Computed values

LDA on r2SCAN+rVV10 geometries gives an M-phase (P21/c) Hf₀.₅Zr₀.₅O₂ (1̄11) film with 5 layers of metal ions and vacuum on both sides (alternating Hf and Zr planes, 1 O adsorbed as peroxide on each surface per 44 Å² cell) (remark: not checked against measurements) a surface energy per unit area (mean of both faces, relative to the crystal and free O2 at 0 K) of 1.3 J m-2, an E − E_ref (ref.: bulk monoclinic P21/c with isolated O₂ at 0 K) of 346.7 meV per cation, an adsorption energy per O atom as peroxide, relative to the bare film and O₂ (negative if favorable) of -0.215 eV and an absolute electrostatic potential energy difference between the vacuum regions on either side of the slab of 0.02 eV.

optB88-vdW//rev-vdW-DF2 gives the (210) surface of CoSi2 (Fm-3m) (outer planes as cut: Si2/Co/Si2/Co at depths of 0.0/0.6/1.2/1.8 Å) (remark: not checked against measurements) a surface energy per unit area (at mid-range chemical potentials) of 1.9 J m-2.

one-shot HSE06 on r2SCAN+rVV10 orbitals and geometries gives a free-standing (001) film of 10 cation layers cut from rutile (P42/mnm) TiO2 (in-plane lattice relaxed, with areas as cut, bare) (remark: not checked against measurements) a surface energy per unit area (mean of both faces) of 1.3 J m-2.

one-shot HSE06 on r2SCAN+rVV10 orbitals and geometries gives a t-ZrO₂ (001) slab in vacuum (P42/nmc, 6 cation layers) (indices w.r.t. 3.6×3.6×5.2 Å cell, O swapped for 2 Cl on both sides, 1× per side per 26 Å²) (remark: not checked against measurements; it may have no barrier to the lower form; only metastable) a surface energy per unit area (mean of both faces, relative to the crystal and free HCl and H2O at 0 K) of 1.2 J m-2, an energy measured from bulk monoclinic (P21/c) and reservoirs of free HCl and H₂O at 0 K of 412.8 meV per cation, a reaction energy relative to the bare film per O replaced by 2 Cl, consuming HCl and releasing H₂O (negative if favorable) of -0.150 eV and an ionisation energy change ΔIE from the bare film (bulk band-edge reference, two-face average) of 1.31 eV.

r2SCAN+rVV10 gives an antipolar Pbca HfO₂ (100) slab in vacuum (8 cation layers) (Miller indices referred to a 10.0 × 5.2 × 5.0 Å cell, clean surface) (remark: not checked against measurements) a surface energy per unit area (mean of both faces) of 2.4 J m-2, an energy with respect to the bulk monoclinic (P21/c) phase of 510.3 meV per cation, a total energy of the corresponding bulk phase relative to the bulk m-phase (P21/c) of 24.0 meV per cation and an absolute electrostatic potential energy difference between the vacuum regions on either side of the slab of 0.00 eV.

r2SCAN+rVV10 predicts that a free-standing (10-10) film of 6 cation layers cut from wurtzite (P63mc) GaN (2×1 cell, with 5 H2O taken up on each face per 33 Å² cell) (remark: this method missed its lab check) has a surface energy per unit area (mean of both faces, relative to the crystal and free H2O at 0 K) of -1.6 J m-2 and an integral adsorption energy per H₂O, starting from the uncovered film (negative for exothermic uptake) of -1.511 eV.

r2SCAN+rVV10//rev-vdW-DF2 gives the (100) surface plane of pentamolybdenum trisilicide (Mo₅Si₃) (I4/mcm) (outer planes as cut: Mo2Si2/Mo2/Si2/Mo2 at depths of 0.0/0.7/1.6/2.2 Å, axes: 9.7 × 9.7 × 4.9 Å) (remark: not checked against measurements) a surface energy per unit area (at mid-range chemical potentials) of 3.5 J m-2.

r2SCAN+rVV10 on rescaled PBEsol geometries predicts that the (9 9 -2) surface of W (Im-3m) (unreconstructed, vicinal to (110)) (remark: not checked against measurements) has a surface energy per unit area of 4.1 J m-2.

r2SCAN+rVV10//rev-vdW-DF2 gives the (100) surface plane of copper dialuminide (CuAl₂) (I4/mcm) (outer planes as cut: Cu2/Al2/Al2/Cu2 at depths of 0.0/1.0/2.1/3.0 Å, axes: 6.0 × 6.0 × 4.9 Å) (remark: not checked against measurements; in this method the crystal is unstable against its neighbouring phases) a surface energy per unit area (at mid-range chemical potentials) of 1.9 J m-2.

LDA on r2SCAN+rVV10 geometries gives a free-standing θ-Al₂O₃(001) slab (C2/m) with 6 cation layers (orientation referred to a 11.8 Å × 2.9 Å × 5.6 Å cell, 2×1 periodic cell, after adsorption of 2 H₂O per 34 Å² on each face) (remark: the same calculation in r2SCAN+rVV10 missed its lab check) a surface energy per unit area (mean of both faces, relative to the crystal and free H2O at 0 K) of -0.4 J m-2 and an integral adsorption energy per H₂O, starting from the uncovered film (negative for exothermic uptake) of -3.283 eV.

optB88-vdW//rev-vdW-DF2 gives the (111) surface plane of titanium monosilicide (TiSi) (Pnma) (outer planes as cut: Ti/Si/Si/Ti at depths of 0.0/0.6/1.0/1.6 Å, axes: 6.5 × 3.6 × 5.0 Å) (remark: not checked against measurements) a surface energy per unit area of 2.3 J m-2.